Within TASK, N replacing O near the interface of an amorphous SiO₂ layer on amorphous InGaZnO₄ (1.3 Å into the amorphous SiO2 from interface 1, at a site bonded to 2 Si + 1 Zn) (remark: one site in one model; the same calculation in HSE06 missed its lab check) is found to have an ε(0/-1) − E_VBM, a-InGaZnO₄ of 1.03 eV.